1. Al$_6$MoNb (P4/mmm), -4.5% [001] uniaxial strain: HSEsol electronic density of states near the Fermi level (within about 0.2 eV) 0.302 states/eV per atom, E$_{strain}$ 28.80 meV per atom, uniaxial stress (tension positive) -13.19 GPa
2. Pd$_2$Ni$_7$ (P$\bar{3}$1m): PBEsol+SOC electronic density of states near the Fermi level (within about 0.2 eV) 1.677 states/eV per atom, maximum atom-resolved spin moment 0.687 μB, maximum on-site orbital magnetic moment (absolute value) 0.056 μB
3. Sn$_2$CdNa$_6$ (C2/m), (100) plane strained biaxially by -3%: LAK electronic density of states near the Fermi level (within about 0.2 eV) 0.114 states/eV per atom
4. Zr$_6$SiAs$_2$ (P$\bar{6}$2m): DFT-LDA electronic density of states near the Fermi level (within about 0.2 eV) 0.365 states/eV per atom
5. orthorhombic CrB, +3% shear, axes [001] and [010]: HSE12s electronic density of states near the Fermi level (within about 0.2 eV) 0.422 states/eV per atom, mean Fermi velocity ⟨v$_F$⟩ 4.930 10⁵ m/s, E$_{strain}$ 5.329 meV per atom, shear stress τ 7.211 GPa
6. Ni$_2$PdRhGe$_2$ (P4mm): DFT-LDA electronic density of states near the Fermi level (within about 0.2 eV) 0.399 states/eV per atom
7. UNi4Al (F-43m), +1% biaxial strain in the (001) plane: LDA+SOC electronic density of states near the Fermi level (within about 0.2 eV) 1.299 states/eV per atom, E$_{strain}$ 1.846 meV per atom, average in-plane normal stress (+ tensile, − compressive) 2.249 GPa
8. ZnMgGe (P6$_3$/mmc): optB88-vdW (remark: doubtful) electronic density of states near the Fermi level (within about 0.2 eV) 0.263 states/eV per atom
9. MoNb$_2$Se$_4$Te$_2$ (P3m1): DFT-LDA electronic density of states near the Fermi level (within about 0.2 eV) 0.814 states/eV per atom
10. Ni$_2$PtCo$_2$Cu$_3$ (Fmmm): HSE (remark: doubtful: it relaxed to a cell whose proportions differ from the given one's by over 8%) electronic density of states near the Fermi level (within about 0.2 eV) 0.288 states/eV per atom, near-E$_F$ spin polarization -21.80 %, maximum atom-resolved spin moment 2.087 μB
11. AlPd$_2$Mn$_2$Ti$_2$Ge (P$\bar{4}$m2): HSE electronic density of states near the Fermi level (within about 0.2 eV) 0.313 states/eV per atom
12. AlFeGe (I4mm): WC electronic density of states near the Fermi level (within about 0.2 eV) 0.263 states/eV per atom, mean Fermi velocity ⟨v$_F$⟩ 4.366 10⁵ m/s, near-E$_F$ spin polarization 65.43 %, maximum atom-resolved spin moment 1.123 μB
13. CV$_2$ (P$\bar{3}$m1), ε = +2.4% along [0001], all other strain components zero: rMS-RPBEl electronic density of states near the Fermi level (within about 0.2 eV) 0.408 states/eV per atom, mean Fermi velocity ⟨v$_F$⟩ 2.290 10⁵ m/s
14. RhCs$_2$I$_5$ (P4/mmm): r²SCAN (remark: doubtful) electronic density of states near the Fermi level (within about 0.2 eV) 1.041 states/eV per atom
15. Al$_3$Ni$_4$W (I4/mmm), -1% [001] uniaxial strain: r²SCAN electronic density of states near the Fermi level (within about 0.2 eV) 0.478 states/eV per atom, E$_{strain}$ 0.489 meV per atom, uniaxial stress (tension positive) -1.483 GPa
16. PtLa$_2$As$_2$ (P6$_3$/mmc), (0001) plane strained biaxially by -1.5%: HSE electronic density of states near the Fermi level (within about 0.2 eV) 0.146 states/eV per atom
17. HfScMg (I4mm): DFT-LDA electronic density of states near the Fermi level (within about 0.2 eV) 0.727 states/eV per atom, mean Fermi velocity ⟨v$_F$⟩ 2.926 10⁵ m/s
18. A15 V3Ge (Pm-3n), +3.6% shear strain between [110] and [001]: DFT-LDA electronic density of states near the Fermi level (within about 0.2 eV) 1.521 states/eV per atom
19. PdCo$_7$ (P$\bar{6}$m2): GGA-PBEsol electronic density of states near the Fermi level (within about 0.2 eV) 0.836 states/eV per atom, near-E$_F$ spin polarization -61.96 %, maximum atom-resolved spin moment 1.710 μB
20. V5Al2C3 (R-3m): HISS electronic density of states near the Fermi level (within about 0.2 eV) 0.368 states/eV per atom
21. CuSc$_3$O (Cmcm): GGA-PBEsol electronic density of states near the Fermi level (within about 0.2 eV) 0.869 states/eV per atom
22. Mo$_2$La$_2$C$_3$ (C2/m), (100) plane strained biaxially by +3%: LAK (remark: doubtful: the average over energy may be far from the value at the Fermi level itself, and can even change the other way) electronic density of states near the Fermi level (within about 0.2 eV) 0.403 states/eV per atom
23. Ga$_4$Ta$_3$ (Immm): r²SCAN electronic density of states near the Fermi level (within about 0.2 eV) 0.442 states/eV per atom
24. Ta$_3$B$_4$ (Immm): DFT-LDA electronic density of states near the Fermi level (within about 0.2 eV) 0.269 states/eV per atom
25. CoNi4Pd3 (Cmmm): r2SCAN+rVV10 electronic density of states near the Fermi level (within about 0.2 eV) 1.007 states/eV per atom, near-E$_F$ spin polarization -72.57 %, maximum atom-resolved spin moment 2.171 μB
26. Ti$_2$S$_3$Se (P3m1): LDA (VWN) electronic density of states near the Fermi level (within about 0.2 eV) 0.563 states/eV per atom
27. MoCr$_6$Nb (P4/mmm): mBEEF electronic density of states near the Fermi level (within about 0.2 eV) 0.529 states/eV per atom
28. AlPbMn$_2$ (P4/mmm): GGA-PBEsol electronic density of states near the Fermi level (within about 0.2 eV) 0.596 states/eV per atom, mean Fermi velocity ⟨v$_F$⟩ 3.684 10⁵ m/s, near-E$_F$ spin polarization -18.60 %, elastic stiffness constant C$_{11}$ 166.3 GPa, elastic stiffness constant C$_{12}$ 45.21 GPa, elastic stiffness constant C$_{13}$ 58.93 GPa
29. Al$_2$CuAg$_2$ (I4/mmm): HISS electronic density of states near the Fermi level (within about 0.2 eV) 0.275 states/eV per atom
30. Al$_2$MoTi$_3$ (P$\bar{3}$m1): r2SCAN+rVV10 (remark: doubtful: the average over energy may be far from the value at the Fermi level itself, and can even change the other way) electronic density of states near the Fermi level (within about 0.2 eV) 0.397 states/eV per atom
31. BaSbAs (P2$_1$/m), +1% [001] uniaxial strain: TPSS (remark: doubtful) electronic density of states near the Fermi level (within about 0.2 eV) 0.318 states/eV per atom
32. Ta$_3$B$_2$ (P4/mbm): r2SCAN+rVV10 electronic density of states near the Fermi level (within about 0.2 eV) 0.238 states/eV per atom